Calculated properties

Q: What does rVV10 give for GaBrI₂ (space group P-1) (at 4 GPa)?
A: The lowest optical phonon at the zone centre (negative if imaginary) is 37.97 cm⁻¹.

Task: estimate the GGA-PBEsol result for Mg2Pb3S5 (space group R-3m) (+1% uniaxial strain along [1-100]).
Answer: lowest optical phonon at the zone centre (negative if imaginary) 38.89 cm⁻¹

Q: What does vdW-DF give for NaGeSb (space group R3m)?
A: The lowest optical phonon at the zone centre (negative if imaginary) is 83.95 cm⁻¹.

Q: What does MACE-MPA-0 (machine-learned potential) give for VNi₂Ag (space group P4/mmm)?
A: The lowest optical phonon at the zone centre (negative if imaginary) is 88.65 cm⁻¹.

Q: What does SevenNet-l3i5 (machine-learned potential) give for NaLaSn₂O₆ (space group R3)?
A: The lowest optical phonon at the zone centre (negative if imaginary) is 54.24 cm⁻¹.

Q: What does GGA-PBEsol give for LaAuSi (space group Pmmm)?
A: The lowest optical phonon at the zone centre (negative if imaginary) is 66.02 cm⁻¹, the electron-phonon coupling constant λ is 0.464 and the electrons' mean free path at 300 K is 7.178 nm.

Q: What does GGA-PBEsol give for ZrZn₂Ga (space group I4/mmm)?
A: The lowest optical phonon at the zone centre (negative if imaginary) is 53.53 cm⁻¹.

Task: estimate the GGA-PBEsol result for SrTiO3 (space group R-3) (-1.5% biaxial strain in the (10-10) plane).
Answer: lowest optical phonon at the zone centre (negative if imaginary) 139.5 cm⁻¹, mean electronic relative permittivity 4.716 and long-wavelength refractive index (mean over directions) 2.172
When unstrained SrTiO3 (Pm-3m) is measured, the refractive index is 2.409 (single crystal, at 589 nm, Verneuil boule). When unstrained SrTiO3 (perovskite, Pm-3m) is measured, the electronic permittivity is 5.2.